formula  case  method  result
ZnO in the NaCl (B1) structure containing 41.7% magnesium on the metal sites  stress-free, one quasi-random Zn28Mg20O48 cell  r2SCAN+rVV10  mean Zn charge state from Bader partitioning, positive for electron loss 1.32 e; mean Mg charge state from Bader partitioning, positive for electron loss 1.75 e; mean O charge state from Bader partitioning, positive for electron loss -1.50 e
Mg-substituted wurtzite ZnO (16.7% cation-site substitution)  (0001) film at 0% biaxial strain, one quasi-random Zn40Mg8O48 cell  r2SCAN+rVV10  mean Zn charge state from Bader partitioning, positive for electron loss 1.28 e; mean Mg charge state from Bader partitioning, positive for electron loss 1.74 e; mean O charge state from Bader partitioning, positive for electron loss -1.36 e
Sr-substituted wurtzite Zn0.67Mg0.33O (4.17% cation-site substitution)  stress-free, one quasi-random Zn30Mg16Sr2O48 cell  r2SCAN+rVV10  mean Zn charge state from Bader partitioning, positive for electron loss 1.27 e; mean Mg charge state from Bader partitioning, positive for electron loss 1.73 e; mean Sr charge state from Bader partitioning, positive for electron loss 1.53 e; mean O charge state from Bader partitioning, positive for electron loss -1.44 e
Cd-substituted wurtzite ZnS (25% cation-site substitution)  stress-free, one quasi-random Zn36Cd12S48 cell  r2SCAN+rVV10  mean Zn charge state from Bader partitioning, positive for electron loss 0.97 e; mean Cd charge state from Bader partitioning, positive for electron loss 0.93 e; mean S charge state from Bader partitioning, positive for electron loss -0.96 e
wurtzite ZnO with Na on 4.17% of the cation sites and B on 4.17% of the cation sites  stress-free, one quasi-random Zn44Na2B2O48 cell  r2SCAN+rVV10  mean Zn charge state from Bader partitioning, positive for electron loss 1.29 e; mean Na charge state from Bader partitioning, positive for electron loss 0.85 e; mean B charge state from Bader partitioning, positive for electron loss 2.41 e; mean O charge state from Bader partitioning, positive for electron loss -1.32 e
Pbcn-phase Hf0.5Zr0.5O2 with Zn substituting 3.12% of the cations, compensated by O vacancies at 1.56% of O sites  stress-free, one quasi-random Zr16Hf15ZnO63 cell  r2SCAN+rVV10  mean Zn charge state from Bader partitioning, positive for electron loss 1.37 e; mean Hf charge state from Bader partitioning, positive for electron loss 2.73 e; mean Zr charge state from Bader partitioning, positive for electron loss 2.70 e; mean O charge state from Bader partitioning, positive for electron loss -1.36 e
ZnO in the NaCl (B1) structure containing 25% calcium on the metal sites  stress-free, one quasi-random Zn36Ca12O48 cell  r2SCAN+rVV10  mean Zn charge state from Bader partitioning, positive for electron loss 1.30 e; mean Ca charge state from Bader partitioning, positive for electron loss 1.52 e; mean O charge state from Bader partitioning, positive for electron loss -1.36 e
random zinc-blende ZnSe0.75S0.25 alloy  -  r2SCAN meta-GGA  mean QTAIM (Bader) charge of Zn 0.87 e; mean QTAIM (Bader) charge of Se -0.84 e; mean QTAIM (Bader) charge of S -0.96 e
zinc blende ZnO with Cd on 8.33% of the cation sites  stress-free, one quasi-random Zn44Cd4O48 cell  r2SCAN+rVV10  mean Zn charge state from Bader partitioning, positive for electron loss 1.28 e; mean Cd charge state from Bader partitioning, positive for electron loss 1.20 e; mean O charge state from Bader partitioning, positive for electron loss -1.27 e
cubic zinc-blende ZnO with 50% of the cations substituted by Cd  stress-free, one quasi-random Zn24Cd24O48 cell  r2SCAN+rVV10  mean Zn charge state from Bader partitioning, positive for electron loss 1.28 e; mean Cd charge state from Bader partitioning, positive for electron loss 1.20 e; mean O charge state from Bader partitioning, positive for electron loss -1.24 e